First-principles data

Compound; Space group; Case; Method; Mean radial shift ⟨Δr⟩ of the defect's first neighbours (negative if inward) [Å]; Largest displacement magnitude among host-lattice atoms [Å]
tetragonal La-Au-Ga-Al compound La2Au3GaAl4; P-4m2, no. 115; neutral lanthanum monovacancy, 30-atom cell; r²SCAN; -0.015; 0.115
hexagonal lanthanum yttrium oxide La3YO6; P-6m2, no. 187; neutral lanthanum monovacancy (site 2 of 3), 30-atom cell; r²SCAN; 0.216; 0.316
rhombohedral niobium vanadium tungsten carbide Nb2VWC3; R3m, no. 160; neutral carbon monovacancy (site 3 of 3), 28-atom cell; r²SCAN; 0.008; 0.069
hexagonal scandium zirconium silicide ScZrSi; P-62m, no. 189; neutral zirconium monovacancy, 27-atom cell; r²SCAN; 0.006; 0.275